Computed values

Crystal & Theory & Remark & Energy splitting to the next level [meV] \\
\hline
germanium-doped GaAs with a dopant concentration of 1×10¹³ cm⁻³ under an applied strain of +0.3% & VASP (r²SCAN) & the next with an even envelope & 12.3 \\